DFT results

With RPBE on r2SCAN geometries, we obtain for Ga on Ni's site in amorphous Ni50Ta50 (mean over sites) (remark: not checked against measurements; a learned potential made the glass; only 2 sites gave a value; sites were chosen for an easy hop of the host's atom) a binding energy to a neighboring Ni vacancy (positive = attractive) of -0.01 eV and a vacancy exchange barrier with a neighboring Ni vacancy of 1.31 eV.